{"formula": "orthorhombic Tl₂SnS₃", "sg": "Cmc2₁", "xc": "r²SCAN", "magnetic moment [μB per atom]": 0.00}
{"formula": "monoclinic La₂Ir₂Zn", "sg": "C2/c", "xc": "r²SCAN", "magnetic moment [μB per atom]": 0.00}
{"formula": "orthorhombic TaVW₂B₆", "sg": "Amm2", "xc": "r²SCAN", "magnetic moment [μB per atom]": 0.00}
{"formula": "trigonal V₂Be₂CN₂", "sg": "P-3m1", "xc": "r2SCAN+rVV10", "magnetic moment [μB per atom]": 0.00}
{"formula": "tetragonal NaAuO", "sg": "I4/mmm", "xc": "PBE", "magnetic moment [μB per atom]": 0.00}
{"formula": "orthorhombic YAsS", "sg": "Pnma", "xc": "r²SCAN", "magnetic moment [μB per atom]": 0.00}
{"formula": "hexagonal Ca₃Ac₂Sn₃", "sg": "P6₃/mcm", "xc": "r2SCAN+rVV10", "magnetic moment [μB per atom]": 0.00}
{"formula": "orthorhombic Li₃Al₃Se₄S₂", "sg": "Pna2₁", "xc": "r2SCANh", "magnetic moment [μB per atom]": 0.00}
{"formula": "cubic Ra₂ThTiO₆", "sg": "Fm-3m", "xc": "r²SCAN", "magnetic moment [μB per atom]": 0.00}
{"formula": "monoclinic Li₅MnCl₇", "sg": "P2/m", "xc": "r2SCAN+U+rVV10", "remark": "the magnetic order is undecided", "magnetic moment [μB per atom]": 0.38}
{"formula": "CaPbS2", "sg": "P4/nmm", "xc": "r²SCAN", "magnetic moment [μB per atom]": 0.00}
{"formula": "monoclinic Li₄Ti₃O₈", "sg": "P2", "xc": "r²SCAN", "magnetic moment [μB per atom]": 0.00}
{"formula": "WC-type VN", "sg": "P-6m2", "xc": "r²SCAN", "magnetic moment [μB per atom]": 0.00}
{"formula": "monoclinic RbFeTe₂", "sg": "C2/m", "xc": "r2SCAN+rVV10", "magnetic moment [μB per atom]": 0.00}
{"formula": "hexagonal YBiF₆", "sg": "P-6", "xc": "r²SCAN", "magnetic moment [μB per atom]": 0.00}
{"formula": "K2TlInTe4", "sg": "I-4", "xc": "HSE06", "magnetic moment [μB per atom]": 0.00}
{"formula": "trigonal Cs₃LaV₂O₈", "sg": "P-3m1", "xc": "r2SCAN+rVV10", "magnetic moment [μB per atom]": 0.00}
{"formula": "trigonal Hg₃O", "sg": "P3₁21", "xc": "r2SCAN+rVV10", "magnetic moment [μB per atom]": 0.00}
{"formula": "tetragonal BeMnSiO₄", "sg": "I-4", "xc": "r2SCAN+U", "magnetic moment [μB per atom]": 0.00}
{"formula": "tetragonal KLi₂Br₃", "sg": "P-4m2", "xc": "r2SCAN+rVV10", "magnetic moment [μB per atom]": 0.00}
{"formula": "tetragonal MoNi₅Be₄", "sg": "P4/mmm", "xc": "r²SCAN", "magnetic moment [μB per atom]": 0.00}
{"formula": "HfNiBi", "sg": "F-43m", "xc": "r²SCAN", "magnetic moment [μB per atom]": 0.00}
{"formula": "cubic caesium sulphide", "sg": "Fm-3m", "xc": "r²SCAN", "magnetic moment [μB per atom]": 0.00}
{"formula": "MnHfO2F2", "sg": "I41md", "xc": "r2SCAN+U", "magnetic moment [μB per atom]": 0.00}